DFT results

DFT-PBEsol predicts that YMnCo in Imma, No. 74 (-1% biaxial strain parallel to (001)) has a longest distance from Co to its first shell of neighbours of 2.956 Å and a strain normal to the (001) plane of 1.150 %. DFT-PBE predicts that Li4CuCoO4 in P2/m (+1% biaxial strain in the (001) plane) has a longest distance from Co to its first shell of neighbours of 1.905 Å and a strain normal to the (001) plane of -0.695 %. DFT-r2SCAN predicts that Co₂InSb in P2₁, No. 4 (under uniaxial strain of -0.75% in the [001] direction) has a longest distance from Co to its first shell of neighbours of 3.259 Å and a mean transverse strain of 0.257 %. DFT-PBEsol predicts that FeCoPtNi in Pmmm, No. 47 (+0.8% biaxial strain parallel to (010)) has a longest distance from Co to its first shell of neighbours of 2.590 Å and a strain normal to the (010) plane of -0.953 %. DFT-PBEsol predicts that NiCoB₂ in P2₁/m, No. 11 (under uniaxial strain of -1% in the [100] direction) has a longest distance from Co to its first shell of neighbours of 2.135 Å and a mean transverse strain of 0.334 %. DFT-PBE predicts that CoWP in Pnma has a longest distance from Co to its first shell of neighbours of 2.339 Å. DFT-PBE gives CoMnAs₂ in Pmn2₁, No. 31 a longest distance from Co to its first shell of neighbours of 2.922 Å. DFT-PBEsol predicts that CoNi₃B₂ in Fmm2, No. 42 (under uniaxial strain of +1% in the [001] direction) has a longest distance from Co to its first shell of neighbours of 2.674 Å and a mean transverse strain of -0.294 %.